Simulation summary

(111) surface of germanium with one Cl atop every top-layer Ge atom, removal of one surface atom as GeCl(g), simulation cell with a 1.25 nm² cross-section parallel to the surface by HSE06//r²SCAN+rVV10 (remark: not checked against measurements; an upper bound) -> lowest removal energy found among the sites, with any ligands supplied by the surface 4.50 eV
Si(110):H (one H per top Si atom) after 9.6 nm⁻² of the H is displaced by I, removal of one surface atom as SiI4(g), simulation cell with a 1.25 nm² cross-section parallel to the surface by rev-vdW-DF2//r²SCAN+rVV10 (remark: not checked against measurements; a rebuilt layer, which a real surface needn't reach; an upper bound) -> lowest removal energy found among the sites, with any ligands supplied by the surface 2.79 eV
initially bare 4H-SiC(11-20), after adsorbing 14.9 H per nm², removal of one surface atom as CH4(g), 1.07 nm² cell by rev-vdW-DF2//r²SCAN+rVV10 (remark: not checked against measurements; an upper bound) -> lowest removal energy found among the sites, with any ligands supplied by the surface 4.67 eV
initially clean GaAs(110) with 8.9 adsorbed HCl molecules per nm², removal of one surface atom as GaCl3(g), simulation cell with a 1.35 nm² cross-section parallel to the surface by RPBE//r²SCAN+rVV10 (remark: not checked against measurements; a rebuilt layer, which a real surface needn't reach; an upper bound) -> lowest removal energy found among the sites, with any ligands supplied by the surface -0.07 eV